Calculated properties

Within ωB97M-V//ωB97X-D3(BJ), the product complex of the gas-phase abstraction VOCl3 + SiH3 → VOCl2 + SiH3Cl (doublet) (remark: not checked against measurements) is found to have an enthalpy change from the free reactants at 298 K of -243.5 kJ/mol.

Within a collision-limit estimate on CCSD(T)//PBE0-D3(BJ), the gas-phase reaction MoO(OMe)4 → MoO(OMe)3 + OMe (remark: not checked against measurements) is found to have a log₁₀ of the upper-bound high-pressure-limit rate coefficient in s⁻¹ at 200 °C of -10.7, a log₁₀ of the upper-bound high-pressure-limit rate coefficient in s⁻¹ at 300 °C of -5.3 and a log₁₀ of the upper-bound high-pressure-limit rate coefficient in s⁻¹ at 400 °C of -1.6.

the gas-phase dissociative ionization e⁻ + Mo(EtCp)2H2 → Mo(EtCp)H2⁺ (rearranged) + EtCp + 2 e⁻ was studied in r2SCAN-D4//ωB97X-D3(BJ) (remark: not checked against measurements), where its thermodynamic energy threshold E_thr at 0 K equals 11.18 eV.

Within optB88-vdW//rev-vdW-DF2, HN(CH3)2 on Al/Sc-terminated Al3Sc(111) (remark: the same calculation in rev-vdW-DF2 missed its lab check on binding energies) is found to have an adsorption Gibbs free energy ΔG_ads(T, p) at T = 200 °C and p = 10 Pa, harmonic approximation of 0.07 eV, an adsorption Gibbs free energy ΔG_ads(T, p) at T = 300 °C and p = 10 Pa, harmonic approximation of 0.31 eV and an adsorption Gibbs free energy ΔG_ads(T, p) at T = 400 °C and p = 10 Pa, harmonic approximation of 0.55 eV.